First-principles data

- a-SiO₂ surface (4.1 OH·nm⁻²) after conversion of Mo(CO)₆ to Mo(CO)₅* with CO evolution, reaction Mo(CO)5* + H2 → Mo(CO)5(H2) (which leaves the surface), cell footprint 1.45 nm²: r²SCAN+rVV10 (remark: one patch of a glass that a learned potential made; the slab has a lower form) Mo-H distance at the transition state (a bond that the reaction forms) 2.65 Å, Mo-O distance at the transition state (a bond that the reaction breaks) 3.05 Å, lower bound on the transition state's imaginary frequency 181 cm-1, zero-point correction to the transition-state energy (relative to the separated reactants) 0.07 eV